Computed values

## MgNiP in P6_3/mmc, no. 194
HISS results
density of states within about 0.4 eV of the Fermi level: 0.404 states/eV per atom

## SrZrPI in R3m, no. 160, calcium incorporated on the strontium sublattice, site fraction 1/7
optB88-vdW results
remark: doubtful: the average over energy may be far from the value at the Fermi level itself, and can even change the other way
density of states within about 0.4 eV of the Fermi level: 0.598 states/eV per atom

## HfPt2Si2 in I4/mmm, no. 139, neutral missing silicon atom, 25-site supercell, all Δμ = 0 relative to the elemental phases
MS1 results
remark: doubtful: it includes the strain energy of another functional's geometry
formation energy: 1.12 eV

## molybdenum monoarsenide (MoAs) in P-6m2, no. 187, (11-20) face, 10.0 Å thick film
r2SCAN results
density of states within about 0.2 eV of the Fermi level: 0.858 states/eV per atom

## CaPd12Sn3 in P4/mmm, Au substituting for Pd (site 2 of 5), 8.33% Au
r2SCAN results
lattice constant a: 4.071 Å
lattice constant c: 15.93 Å
mean distance from the doped site to its 12 nearest neighbours: 2.853 Å
change in volume per atom: 1.275 %

## vanadium(III) oxyfluoride (VOF) in Pnma, no. 62, (001) face, 10.3 Å thick film
HISS results
ionization energy: 6.78 eV

## TiNbSi4 in C2/m, neutral Ti vacancy, 36-atom cell
PBEsol results
density of states within about 0.4 eV of the Fermi level: 0.333 states/eV per atom

## MgAlB4 in P6/mmm, Ag substituting for Mg, 1 in 4
r2SCAN results
density of states within about 0.4 eV of the Fermi level: 0.128 states/eV per atom